Simulation summary

Q: What does r²SCAN give for an O atom (bonded to 1 Ga and 2 Zn; 2.83 Å from the defect) at an O vacancy holding one H (charge +1; as H on metal; the missing O was bonded to 2 In and 1 Ga; nearest metals Ga at 2.0 Å, In at 2.1 Å, In at 2.7 Å, Ga at 3.0 Å and Zn at 3.3 Å) in amorphous InGaZnO4 of low density (5.53 g/cm³) (remark: not checked against measurements; a learned potential made the glass; without the cell's charged background, about 0.2 eV higher per unit of positive charge; with the core hole its sign may differ)?
A: The O 1s XPS binding energy shift (initial-state approximation) referenced to the mean of all O sites in the defect-free film is 0.01 eV and the initial-state O 1s core-level binding energy shift relative to the same atom in the defect-free structure is 0.12 eV.